alpha-Al2O3 (space group R-3c), P on Al's site, net spin 1 μB at charge -3 and 0 μB at charge -4 / HSE06 (remark: one charge is never the lowest (negative U); an unsure charge correction) / configuration coordinate displacement ΔQ for the -3/-4 transition 2.92 amu^½ Å / ΔR_max between charge states -3 and -4 0.28 angstrom
4H-SiC (space group P63mc), interstitial Si, net spin 0 μB at charge +4 and 1 μB at charge +3, in a metastable form at charge +3 / HISS (remark: one charge is never the lowest (negative U); an unsure charge correction) / configuration coordinate displacement ΔQ for the +4/+3 transition 0.69 amu^½ Å / ΔR_max between charge states +4 and +3 0.06 angstrom
m-HfO2, Co at an interstitial site (Co_i), total magnetization (μB): 2 for q = +1, 1 for q = 0, metastable minimum for q = +1 / DD-r2SCAN / configuration coordinate displacement ΔQ for the +1/0 transition 4.47 amu^½ Å / ΔR_max between charge states +1 and 0 0.28 angstrom
beta-Si3N4 (space group P63/m), interstitial Si, net spin 1 μB at charge +3 and 0 μB at charge +2, in a metastable form at charge +2 / HSE06 / configuration coordinate displacement ΔQ for the +3/+2 transition 1.94 amu^½ Å / ΔR_max between charge states +3 and +2 0.28 angstrom
Si-I, As-vacancy complex (Vac_Si–As_Si), spin magnetic moments of 1 and 0 μB in charge states 0 and -1, respectively / r2SCAN (remark: the spin is unsure) / configuration coordinate displacement ΔQ for the 0/-1 transition 4.07 amu^½ Å / ΔR_max between charge states 0 and -1 0.42 angstrom
wurtzite GaN (space group P63mc, #186), nitrogen–gallium divacancy (Vac_N–Vac_Ga), spin magnetic moments of 1 and 2 μB in charge states +3 and +2, respectively / r2SCAN (remark: the spin is unsure; may be a broken-symmetry spin state; one charge would lose its carrier to a band) / configuration coordinate displacement ΔQ for the +3/+2 transition 1.40 amu^½ Å / ΔR_max between charge states +3 and +2 0.12 angstrom
ZnGaInO4 (space group P2/m, #10), substitutional N on the O site (N_O), ordered cation arrangement, O site bonded to 2 Ga and 2 Zn at 1.99 Å on average, net magnetization 2 μB (q = +3), 1 μB (q = +2) / HSE06 (remark: one charge is never the lowest (negative U); the spin is unsure; an unsure charge correction) / configuration coordinate displacement ΔQ for the +3/+2 transition 5.19 amu^½ Å / ΔR_max between charge states +3 and +2 0.41 angstrom
wurtzite AlN, substitutional Ge on the N site (Ge_N), spin magnetic moments of 3 and 2 μB in charge states +2 and +1, respectively / r2SCAN / configuration coordinate displacement ΔQ for the +2/+1 transition 1.79 amu^½ Å / ΔR_max between charge states +2 and +1 0.16 angstrom
alpha-quartz SiO2, substitutional Sb on the Si site (Sb_Si), spin magnetic moments of 0 and 1 μB in charge states +1 and 0, respectively / HISS / configuration coordinate displacement ΔQ for the +1/0 transition 6.02 amu^½ Å / ΔR_max between charge states +1 and 0 0.72 angstrom